Computed values

With a learned potential (on structures that it relaxed and DFT didn't), we obtain for BaCaGe (Pnma, No. 62) (ion: Ca, by: vacancy, directions: 1) a MLIP migration energy for vacancy-mediated Ca diffusion along the most favorable pathway of 1.11 eV.